Simulation summary

crystal, symmetry, method, magnetic moment per atom [Bohr magnetons per atom]
Rb2PtH6, P63mc, r2SCAN, 0.00
SrPb(OH)4, P2, r²SCAN+rVV10, 0.00
Gd2LuO4I, Imm2, BEEF-vdW, 0.00
lutetium oxysulfate, I-42m, r2SCAN, 0.00